When the reaction Al(C2H5)Cl2* → Al(C2H5)Cl* + Cl* on Al/Cu-terminated θ-CuAl2(101) is calculated with harmonic transition-state theory on r2SCAN+rVV10//rev-vdW-DF2 (remark: the same calculation in rev-vdW-DF2 missed its lab check on barriers), the log10 of the forward rate constant in s⁻¹ at 200 °C is 12.4, the log10 of the forward rate constant in s⁻¹ at 300 °C is 12.4, the log10 of the forward rate constant in s⁻¹ at 400 °C is 12.5, the log10 of the reverse reaction rate per site in s⁻¹ at unit coverages and 300 °C is 12.3 and the log10 of the reaction probability per gas-surface collision at 300 °C is 0.0.
We ran harmonic transition-state theory on r2SCAN+rVV10//rev-vdW-DF2 on the reaction Zr(CH3O)(MeCp)2(CH3)* → Zr(cyclo[C(CH3)CHCCHCH])(CH3O)(MeCp)(CH3)* + H* on Al-terminated D023-ZrAl3(110) (remark: the same calculation in rev-vdW-DF2 missed its lab check on barriers) and found that its log10 of the forward rate constant in s⁻¹ at 200 °C is 4.8, its log10 of the forward rate constant in s⁻¹ at 300 °C is 6.2, its log10 of the forward rate constant in s⁻¹ at 400 °C is 7.3, its log10 of the reverse reaction rate per site in s⁻¹ at unit coverages and 300 °C is 1.7 and its log10 of the reaction probability per gas-surface collision at 300 °C is -2.0.
We ran harmonic transition-state theory on optB88-vdW//rev-vdW-DF2 on the reaction AlH(CH3)2* → Al(CH3)2* + H* on Al-terminated Al3Ti(110) precovered with 3.6 CH3CH(CH3)O per nm² (1.4 nm² cell) (remark: the same calculation in rev-vdW-DF2 missed its lab check on clean surfaces' barriers; the layer rearranges into a higher form than its reference, and a lower one may exist; an adsorbed state may be short-lived; the barrier may be too low, as DFT didn't follow the whole path) and found that its log10 of the forward rate constant in s⁻¹ at 200 °C is 4.5, its log10 of the forward rate constant in s⁻¹ at 300 °C is 6.1, its log10 of the forward rate constant in s⁻¹ at 400 °C is 7.3 and its log10 of the reverse reaction rate per site in s⁻¹ at unit coverages and 300 °C is 0.3.
We ran harmonic transition-state theory on optB88-vdW//rev-vdW-DF2 on the reaction Ni(dmap)* → Ni* + dmap* on Al-terminated Ni2Al3(10-11) (dmap: 1-dimethylamino-2-propoxide) (remark: the same calculation in rev-vdW-DF2 missed its lab check on barriers; an earlier saddle may be higher) and found that its log10 of the forward rate constant in s⁻¹ at 200 °C is 4.1, its log10 of the forward rate constant in s⁻¹ at 300 °C is 5.5, its log10 of the forward rate constant in s⁻¹ at 400 °C is 6.6 and its log10 of the reverse reaction rate per site in s⁻¹ at unit coverages and 300 °C is 7.4.
We ran harmonic transition-state theory on r2SCAN+rVV10//rev-vdW-DF2 on the dissociation step Ru(CH2CHCHCH2)(CO)3(ad) → Ru(CH2CHCHCH2)(CO)2(ad) + CO(ad) on Ru(0001) precovered with 7.5 × 10¹⁴ CO/cm² (1.59 nm² cell) (remark: the same calculation in rev-vdW-DF2 missed its lab check on clean surfaces' barriers; the saddle has no imaginary mode on a rigid slab; may be too fast, as any rise to the separated fragments isn't counted) and found that its log10 of the forward rate constant in s⁻¹ at 200 °C is 12.3, its log10 of the forward rate constant in s⁻¹ at 300 °C is 12.4, its log10 of the forward rate constant in s⁻¹ at 400 °C is 12.5 and its decadic logarithm of the reactive sticking coefficient at 300 °C in the absence of blocking by the layer is 0.0.
When Ir(acac)(CO)2* → Ir(CH3C(O)CC(CH3)O)(CO)2* + H* on Ir(211) with an O precoverage of 7.7 per nm² (1.82 nm² cell, acac: acetylacetonate) is calculated with harmonic transition-state theory on optB88-vdW//rev-vdW-DF2 (remark: the same calculation in rev-vdW-DF2 missed its lab check on clean surfaces' barriers; an adsorbed state may be short-lived; it may split as it lands; may be too fast, as any rise to the separated fragments isn't counted), the log10 of the forward rate constant in s⁻¹ at 200 °C is 1.9, the log10 of the forward rate constant in s⁻¹ at 300 °C is 4.0 and the log10 of the forward rate constant in s⁻¹ at 400 °C is 5.4.
When RhCl(CO)2* + H* → Rh(CO)2* + HCl* on Rh(100) is calculated with harmonic transition-state theory on rev-vdW-DF2 (remark: this method missed its lab check on barriers; close to its periodic image, so may depend on the cell's size; the path's real top is probably higher; only an estimate, as no saddle converged; a reactant or product has no intact minimum), the lg(kf/s⁻¹) at 200 °C, site-normalised, unit coverages is -2.2, the lg(kf/s⁻¹) at 300 °C, site-normalised, unit coverages is 0.7 and the lg(kf/s⁻¹) at 400 °C, site-normalised, unit coverages is 2.8.
We ran harmonic transition-state theory on r2SCAN+rVV10//rev-vdW-DF2 on the reaction Ru(tmm)(CO)3* → Ru(tmm)(CO)2* + CO* on Al-terminated RuAl(100) precovered with 3.1 CH3CH(CH2)CH3 per nm² (1.61 nm² cell, tmm: trimethylenemethane) (remark: the same calculation in rev-vdW-DF2 missed its lab check on clean surfaces' barriers; may be too fast, as any rise to the separated fragments isn't counted) and found that its log10 of the forward rate constant in s⁻¹ at 200 °C is 8.1, its log10 of the forward rate constant in s⁻¹ at 300 °C is 8.7 and its log10 of the forward rate constant in s⁻¹ at 400 °C is 9.1.
We ran harmonic transition-state theory on r2SCAN+rVV10//rev-vdW-DF2 on the step H2O* + Cl* → HCl* + OH* on Mo(321) with a preadsorbed Cl coverage of 7.2 nm⁻² (1.11 nm² cell) (remark: the same calculation in rev-vdW-DF2 missed its lab check on clean surfaces' barriers) and found that its lg(kf/s⁻¹) at 200 °C, site-normalised, unit coverages is 3.8, its lg(kf/s⁻¹) at 300 °C, site-normalised, unit coverages is 5.3, its lg(kf/s⁻¹) at 400 °C, site-normalised, unit coverages is 6.4 and its log10 of the reverse reaction rate per site in s⁻¹ at unit coverages and 300 °C is 10.7.
We ran harmonic transition-state theory on optB88-vdW//rev-vdW-DF2 on the reaction Ni(CH2CHCH2)* + H* → Ni* + CH3CHCH2* on Ni(111) (remark: the same calculation in rev-vdW-DF2 missed its lab check on barriers; the saddle is only one stage's, and another may be higher; DFT didn't follow the whole path) and found that its lg(kf/s⁻¹) at 200 °C, site-normalised, unit coverages is 3.4, its lg(kf/s⁻¹) at 300 °C, site-normalised, unit coverages is 4.9, its lg(kf/s⁻¹) at 400 °C, site-normalised, unit coverages is 6.0 and its log10 of the reverse reaction rate per site in s⁻¹ at unit coverages and 300 °C is 9.4.
When the reaction Ni(CH2CHCH2)(Cp)* → Ni(CH2CHCH)(Cp)* + H* on Ni/Si-terminated NiSi(111) precovered with 4.3 I per nm² (1.16 nm² cell) is calculated with harmonic transition-state theory on RPBE//rev-vdW-DF2 (remark: the layer rearranges into a higher form than its reference, and a lower one may exist; may be too fast, as any rise to the separated fragments isn't counted; the reactant is unbound in this method, so this means little), the log10 of the forward rate constant in s⁻¹ at 200 °C is 4.2, the log10 of the forward rate constant in s⁻¹ at 300 °C is 5.9 and the log10 of the forward rate constant in s⁻¹ at 400 °C is 7.1.
When the reaction Al(C2H5)2(acac)* → Al(C2H5)(acac)* + C2H5* on Al/Cu-terminated η2-CuAl(001) (axes b < c < a) (acac: acetylacetonate) is calculated with harmonic transition-state theory on rev-vdW-DF2 (remark: this method missed its lab check on barriers; the saddle has no imaginary mode on a rigid slab), the log10 of the forward rate constant in s⁻¹ at 200 °C is 6.4, the log10 of the forward rate constant in s⁻¹ at 300 °C is 7.4, the log10 of the forward rate constant in s⁻¹ at 400 °C is 8.0, the log10 of the reverse reaction rate per site in s⁻¹ at unit coverages and 300 °C is 1.3 and the log10 of the reaction probability per gas-surface collision at 300 °C is 0.0.
We ran harmonic transition-state theory on RPBE//rev-vdW-DF2 on the decomposition of adsorbed CHCHCHC to adsorbed CCHCHC and adsorbed H on the silicon-terminated (10-11) face of hexagonal MoSi2 (remark: the surface itself rearranges; a much lower path may exist) and found that its log10 of the forward rate constant in s⁻¹ at 200 °C is 2.7, its log10 of the forward rate constant in s⁻¹ at 300 °C is 4.6, its log10 of the forward rate constant in s⁻¹ at 400 °C is 6.0 and its log10 of the reverse reaction rate per site in s⁻¹ at unit coverages and 300 °C is 6.7.
When the reaction CH3Cl* → CH3* + Cl* on Si-terminated Mo5Si3(110) is calculated with harmonic transition-state theory on r2SCAN+rVV10//rev-vdW-DF2 (remark: the same calculation in rev-vdW-DF2 missed its lab check on barriers), the log10 of the forward rate constant in s⁻¹ at 200 °C is 11.1, the log10 of the forward rate constant in s⁻¹ at 300 °C is 11.6, the log10 of the forward rate constant in s⁻¹ at 400 °C is 12.0, the log10 of the reverse reaction rate per site in s⁻¹ at unit coverages and 300 °C is -5.6 and the log10 of the reaction probability per gas-surface collision at 300 °C is -0.2.
We ran harmonic transition-state theory on r2SCAN+rVV10//rev-vdW-DF2 on the reaction Co(Me-amd)2* → Co(Me-amd)* + Me-amd* on Si-terminated CoSi2(111) precovered with 2.0 Me-amd per nm² (1.49 nm² cell, Me-amd: N,N'-dimethylacetamidinate) (remark: the same calculation in rev-vdW-DF2 missed its lab check on clean surfaces' barriers; the layer rearranges into a higher form than its reference, and a lower one may exist; no saddle was found on the path; may be too fast, as any rise to the separated fragments isn't counted; may be bound too weakly, as this method favours another spin) and found that its log10 of the forward rate constant in s⁻¹ at 200 °C is 12.8, its log10 of the forward rate constant in s⁻¹ at 300 °C is 12.9, its log10 of the forward rate constant in s⁻¹ at 400 °C is 12.9 and its decadic logarithm of the reactive sticking coefficient at 300 °C in the absence of blocking by the layer is 0.0.
When the reaction TiCpCl3* → TiCl3* + (Cp)* on Si-terminated C54-TiSi2(111) precovered with 17.6 Ti per nm² (1.36 nm² cell) is calculated with harmonic transition-state theory on optB88-vdW//rev-vdW-DF2 (remark: the same calculation in rev-vdW-DF2 missed its lab check on clean surfaces' barriers; the program warned about an electronic state; an adsorbed state may be short-lived; it may split as it lands; DFT didn't follow the whole path; may be too fast, as any rise to the separated fragments isn't counted), the log10 of the forward rate constant in s⁻¹ at 200 °C is 6.4, the log10 of the forward rate constant in s⁻¹ at 300 °C is 7.6 and the log10 of the forward rate constant in s⁻¹ at 400 °C is 8.4.
When Al(CH3)2Cl* → Al(CH3)Cl* + CH3* on the (110) face of NiAl, Al/Ni-terminated, with 3.7 Cp nm⁻² preadsorbed (1.64 nm² cell) is calculated with harmonic transition-state theory on rev-vdW-DF2 (remark: this method missed its lab check on clean surfaces' barriers; may be too fast, as any rise to the separated fragments isn't counted), the log10 of the forward rate constant in s⁻¹ at 200 °C is 0.2, the log10 of the forward rate constant in s⁻¹ at 300 °C is 2.0, the log10 of the forward rate constant in s⁻¹ at 400 °C is 3.3 and the decadic logarithm of the reactive sticking coefficient at 300 °C in the absence of blocking by the layer is -9.7.
We ran harmonic transition-state theory on RPBE//rev-vdW-DF2 on the reaction Hf(HN(CH3)2)(N(CH3)2)2(NH2)* → Hf(N(CH3)2)2(NH2)* + HN(CH3)2* on Hf/N-terminated HfN(100) (remark: the barrier may be far too high, as the top wasn't joined to the reactant; no saddle, as the path falls straight to the products) and found that its log10 of the forward rate constant in s⁻¹ at 200 °C is 10.6, its log10 of the forward rate constant in s⁻¹ at 300 °C is 11.3, its log10 of the forward rate constant in s⁻¹ at 400 °C is 11.8 and its log10 of the reverse reaction rate per site in s⁻¹ at unit coverages and 300 °C is 11.5.
When the reaction Hf(MeCp)* + H* → Hf* + MeCpH* on Si-terminated HfSi(210) (axes b < c < a) (MeCpH: 1-methylcyclopentadiene) is calculated with harmonic transition-state theory on RPBE//rev-vdW-DF2 (remark: only an estimate, as no saddle converged), the lg(kf/s⁻¹) at 200 °C, site-normalised, unit coverages is -15.2, the lg(kf/s⁻¹) at 300 °C, site-normalised, unit coverages is -10.1, the lg(kf/s⁻¹) at 400 °C, site-normalised, unit coverages is -6.6 and the log10 of the reverse reaction rate per site in s⁻¹ at unit coverages and 300 °C is 12.7.
When the reaction Ta((CH3)3CN)(N(CH3)2)2(NH2)* → Ta((CH3)3CN)(N(CH3)2)(NH2)* + N(CH3)2* on N-terminated ε-TaN(10-11) is calculated with harmonic transition-state theory on r2SCAN+rVV10//rev-vdW-DF2 (remark: the same calculation in rev-vdW-DF2 missed its lab check on barriers), the log10 of the forward rate constant in s⁻¹ at 200 °C is 9.6, the log10 of the forward rate constant in s⁻¹ at 300 °C is 10.4, the log10 of the forward rate constant in s⁻¹ at 400 °C is 10.9 and the log10 of the reverse reaction rate per site in s⁻¹ at unit coverages and 300 °C is -0.3.